DFT results

r2SCAN+rVV10//rev-vdW-DF2 predicts that dissociation of adsorbed HCN into CN* and H* on Si-terminated Mo5Si3(110) (remark: the same calculation in rev-vdW-DF2 missed its lab check; a much lower path may exist) has a forward barrier Ea,fwd, referenced to the adsorbed reactant of 1.09 eV and a transition-state energy relative to the gas-phase reactant of -0.68 eV.
r2SCAN on r2SCAN+rVV10 geometries predicts that the 7-cation-layer α-Al2O3(0001) slab (corundum, R-3c) in vacuum (indexed on a 4.8 × 4.8 × 13.0 Å cell, 2×2 cell, bare, doped with 1 Y for Al per 78 Å² cell, dopants in the outermost cation layer) (remark: not checked against measurements) has a solution energy (taking up bixbyite Y2O3 and giving off corundum) of 0.607 eV per Y and an E_vac offset change vs. undoped film (dopant-side face − far face) of -1.36 eV.
RPBE on r2SCAN geometries gives zinc in an interstitial position in tungsten mononitride (Pm-3m, No. 221) (remark: not checked against measurements) an E_sol(Zn) vs. bulk Zn of 1.94 eV.
DFT (r2SCAN) gives a phosphorus-on-oxygen substitution in indium gallium zinc oxide (P2/m, No. 10) (cation-ordered cell, O site with 3 In + 1 Zn neighbours and average bond length 2.12 Å, M = 1 μB at charge +4, M = 0 μB at charge +3) (remark: it has rearranged away from the named sites; one charge is never the lowest (negative U); an unsure charge correction; this method missed its lab check) a transition level (4+/3+) above Ev of 0.89 eV and a transition level (4+/3+) below Ec of 0.90 eV.
PBE0-D3(BJ)/SMD//B3LYP-D4 predicts that the cleavage of the Si–H bond in the SiGe cluster model SiH2(GeH3)–H by HF in aqueous solution (extra explicit waters: 3, etchant: 1 M, mechanism: associative) (remark: this method missed its lab check) has a G_rel of the reactant complex (RC) at 25 °C, with the infinitely separated reactants set to zero of 25.6 kJ/mol, a ΔGIM relative to the sum of the isolated reactants (adduct intermediate, T = 25 °C) of 74.3 kJ/mol, a G_rel of the second TS (Si–H bond rupture with H transfer, 25 °C, zero at the isolated reactants) of 76.7 kJ/mol and a product-complex free energy at 25 °C, referenced to the free reactants of -22.0 kJ/mol.
hybrid DFT (HSE06) gives the arsenic dangling bond (backed by two gallium atoms and one indium atom) with added fluorine near the interface of In0.5Ga0.5As(110) with Al2O3 (0.6 Å inside In0.5Ga0.5As from interface 1, the top In0.5Ga0.5As (110) surface capped by Al2O3) (remark: one site in one model; the defect moves or rebonds away from this site; the site was built around H, so may be tight; a lower structure may be missing; the passivant doesn't stay bonded at the defect; not checked against measurements) a binding energy Eb referenced to an isolated F atom, positive for a bound state, with the defect charge unchanged at 0 of 4.57 eV, a binding energy Eb referenced to an isolated F atom, positive for a bound state, with the defect charge unchanged at -1 of 4.41 eV, a binding energy of F in the p-type limit (EF at the In0.5Ga0.5As VBM, free-atom reference, positive if bound) of 4.57 eV, an energy gain on capture of a neutral F atom from vacuum (Fermi level at the centre of the In0.5Ga0.5As gap, positive if exothermic) of 4.73 eV and an E_bind(F) (isolated-atom reference, exothermic positive, EF = E_CBM of In0.5Ga0.5As) of 4.99 eV.
ωB97M-V//ωB97X-D3(BJ) predicts that dissociative electron capture by gaseous Al(GeH3)Cl2 to give Al(GeH3)Cl + Cl⁻ (remark: not checked against measurements) has a thermodynamic energy threshold E_thr at 0 K of 1.44 eV.
rev-vdW-DF2 predicts that SiH2I2 adsorbed on bare RuAl(110) (coverage 1.00 per nm², reacted: split into SiH (on Ru), H (on Ru), I (on Ru) and I (on Al and Ru), 1 Si-H and 2 I-Si bonds opened) (remark: the same calculation in r2SCAN+rVV10 missed its lab check; other products may be lower) has a ΔE_ads, reactive, from the gas phase (exothermic < 0) of -5.30 eV.